Calculated properties

Compound, Case, Method, Remark, Result
a-Al2O3 (7.2 OH/nm²), "reaction MoF6 → MoF5* + F* at a full inhibitor layer of butylphosphonic acid (bound by BuPO3H2 + OH* → PC4H10O3* + H2O; 5.4 per nm²), less one molecule per cell,, 1.11 nm² surface unit cell, gas-phase pressure of 10 Pa", transition-state theory on r²SCAN+rVV10, "not checked against measurements; a higher saddle may lie on the way; an unconfirmed saddle; one patch of a glass that a learned potential made; the product can fall back, so it assumes a further step that takes 1 s; the reference layer relaxed to a lower form; the slab has a lower form; with estimated vibrations", "log10 of the net rate per site in s⁻¹, ignoring competing reactions (250 °C) -2.6; log10 of the net rate per site in s⁻¹, ignoring competing reactions (400 °C) -3.6; log10 of the net rate per site in s⁻¹, ignoring competing reactions (550 °C) -5.2"
layered hexagonal (held flat) GaN with Sc on 50% of the cation sites, "clamped to the wurtzite phase's (0001) plane at +3% biaxial strain, one quasi-random Ga24Sc24N48 cell", r2SCAN, not checked against measurements, energy relative to the wurtzite film 72.4 meV per formula unit
amorphous InGaZnO4 (cooled at 3 K/ps), "In atom (bonded to 5 O at 2.03 to 2.27 Å), defect-free, quenched sample 5", r²SCAN with semicore states, "such values missed their lab check, which had only other elements; a learned potential made the glass", quadrupole coupling C_Q of ¹¹⁵In 160 MHz
the gas-phase reaction BiH3 → BiH2 + H, -, PBE0-D3(BJ), not checked against measurements, bond dissociation enthalpy at 298 K 238.8 kJ/mol; reaction entropy at 298 K and 1 bar 116 J/(mol K)